Pnma Cr3C2(001) on P-1 HfZrO4(101) [baddeleyite (-101)] was studied in r2SCAN+rVV10 with HSE06 band edges (remark: this method failed a lab check: a barrier's change between two metals on one substrate), where its Schottky barrier to the conduction band equals 1.44 eV and its Schottky barrier to the valence band equals 3.93 eV.
Within r2SCAN+rVV10, R-3m HgIn(11-20) on I41/amd YPO4(100) is found to have a closest atomic contact across the interface of 2.33 Å and an interface dipole barrier of 0.06 eV.
Zn in place of Ge or Si at the interface of Si0.5Ge0.5 on Si(110) (1.19×10¹⁴ per cm²) was studied in HSE06 hybrid DFT (remark: the alloy is an ordered stand-in), where its E(Si site, interior of Si) − E(main interface site) equals 0.53 eV, its relative energy (Si site in the 2nd atomic layer of Si0.5Ge0.5 vs. main interface site) equals 0.00 eV, its relative energy (Ge site in the 2nd atomic layer of Si0.5Ge0.5 vs. main interface site) equals 0.06 eV and its site energy when replacing silicon in the interior of Si0.5Ge0.5, with the main interface site taken as zero equals -0.05 eV.
Fm-3m TaC(100) on Fm-3m GeTe(100) was studied in r2SCAN+rVV10 (remark: this method failed a lab check: work of separation), where its ideal work of separation equals 0.81 J/m².